Computed values

B2 ruthenium aluminide in Pm3̄m, -1% (111) biaxial strain by DFT (PBEsol) (remark: without LO-TO splitting) -> highest zone-center phonon frequency 338 cm⁻¹